Simulation summary

[r²SCAN] MoMn2 [P63/mmc]: volume = 13.5 Å³/atom
[r²SCAN] K2CoO3 [Cmcm]: magnetic moment = 0.00 μB/atom